With HSE06 hybrid DFT, we obtain for ordered ZnSn₀.₅Si₀.₅As₂ (001) (I-42m, No. 121) (top layer a half-occupied layer of Zn, then 2 As, from the bulk band edges) an electron affinity of 3.91 eV.
Calculations on YAl₃C₃ (0001) (P6₃/mmc, No. 194) (top layer a half-occupied layer of Y, then C, from the bulk band edges) with HSE06 hybrid DFT yield an electron affinity of 1.32 eV.
Calculations on the (110) surface of Ba2InSbO6 (Fm-3m) (ending in 2 O over Ba2InSbO2, from the bulk band edges) with HSE06 hybrid DFT yield an electron affinity of 4.54 eV.
With HSE06 hybrid DFT, we obtain for C₁₀H₁₂CuN₄O₄ (010) (P2₁/c, No. 14) (top layer H, then C, H, C, H, C and N, from the bulk band edges) an electron affinity of 1.67 eV.